DFT results

Crystal; Case; Theory; Remark; Result
a-SiO2 surface, OH coverage 4.1 nm⁻²; "reaction O-H* + O-Fe(C5H5)* → (O)2Fe* + CpH (later ligand exchange; following O-H* + FeCp2 → O-Fe(C5H5)* + CpH; the grafted Fe is bonded to one O and one OH of the surface), 1.45 nm² slab cell"; rev-vdW-DF2//r²SCAN+rVV10; "not checked against measurements; may be largely strain; one patch of a glass that a learned potential made; the path was followed in a higher electronic state"; "reaction energy to the adsorbed products, before desorption 0.20 eV; desorption energy of the volatile product 1.43 eV"
monoclinic (P21/c) HfO2 with Y on 3.12% of the cation sites and H on 1.56% of the anion sites; stress-free, one quasi-random Hf31YO63H cell; LDA; -; "mean static dielectric constant at fixed strain 17.2; minimum principal value of the static relative permittivity tensor at fixed strain 14.2; intermediate principal value of the clamped static dielectric tensor 17.9; maximum principal value of the clamped static dielectric tensor (constant strain) 19.6"